compound & functional & Fermi level at 300 K [eV] & supersaturation [eV] \\
\hline
GeO2, doped with 10^15.5 cm⁻³ Al, grown at 1000 °C with anion share 1 & r2SCAN & 0.246 & -2.21 \\